Simulation summary

Compound & Symmetry & Theory & Result \\
\hline
monoclinic AuGe$_{2}$Se$_{2}$ & C2/m & r2SCAN+rVV10 & gold 5d density of states at the Fermi energy per eV per gold atom 0.11; germanium 4s density of states at the Fermi energy per eV per germanium atom 0.090; germanium 4p density of states at the Fermi energy per eV per germanium atom 0.14; selenium 4p density of states at the Fermi energy per eV per selenium atom 0.24 \\
rhombohedral La$_{4}$Ag$_{2}$InAl & R$\bar{3}$m & r²SCAN & lanthanum 5d density of states at the Fermi energy per eV per lanthanum atom 1.10; lanthanum 4f density of states at the Fermi energy per eV per lanthanum atom 0.085; silver 4d density of states at the Fermi energy per eV per silver atom 0.093; indium 5s density of states at the Fermi energy per eV per indium atom 0.025; indium 5p density of states at the Fermi energy per eV per indium atom 0.66; aluminum 3p density of states at the Fermi energy per eV per aluminum atom 0.67 \\
tetragonal TaNi$_{9}$Sn$_{2}$ & P4/mmm & r²SCAN & tantalum 5d density of states at the Fermi energy per eV per tantalum atom 0.21; nickel 3d density of states at the Fermi energy per eV per nickel atom 0.31; tin 5s density of states at the Fermi energy per eV per tin atom 0.003; tin 5p density of states at the Fermi energy per eV per tin atom 0.30 \\
PuAc$_{2}$N$_{4}$ & I4/mmm & r²SCAN & actinium 6d density of states at the Fermi energy per eV per actinium atom 0.056; actinium 5f density of states at the Fermi energy per eV per actinium atom 0.013; plutonium 6d density of states at the Fermi energy per eV per plutonium atom 0.032; plutonium 5f density of states at the Fermi energy per eV per plutonium atom 1.43; nitrogen 2p density of states at the Fermi energy per eV per nitrogen atom 0.069 \\
LaYRh2In4 & Amm2 & r²SCAN & lanthanum 5d density of states at the Fermi energy per eV per lanthanum atom 0.50; lanthanum 4f density of states at the Fermi energy per eV per lanthanum atom 0.065; yttrium 4d density of states at the Fermi energy per eV per yttrium atom 0.58; rhodium 4d density of states at the Fermi energy per eV per rhodium atom 0.31; indium 5s density of states at the Fermi energy per eV per indium atom 0.048; indium 5p density of states at the Fermi energy per eV per indium atom 0.32 \\
orthorhombic La$_{2}$In$_{5}$Ga & Amm2 & r²SCAN & lanthanum 5d density of states at the Fermi energy per eV per lanthanum atom 0.47; lanthanum 4f density of states at the Fermi energy per eV per lanthanum atom 0.094; indium 5s density of states at the Fermi energy per eV per indium atom 0.031; indium 5p density of states at the Fermi energy per eV per indium atom 0.22; gallium 4s density of states at the Fermi energy per eV per gallium atom 0.032; gallium 4p density of states at the Fermi energy per eV per gallium atom 0.22 \\
NiRhO2 & Pmmm & r2SCAN+U & nickel 3d density of states at the Fermi energy per eV per nickel atom 0.27; rhodium 4d density of states at the Fermi energy per eV per rhodium atom 1.10; oxygen 2p density of states at the Fermi energy per eV per oxygen atom 0.15 \\
orthorhombic BaSrAuSi$_{3}$ & Fmmm & r²SCAN & barium 5d density of states at the Fermi energy per eV per barium atom 0.15; strontium 4d density of states at the Fermi energy per eV per strontium atom 0.17; gold 5d density of states at the Fermi energy per eV per gold atom 0.025; silicon 3p density of states at the Fermi energy per eV per silicon atom 0.12 \\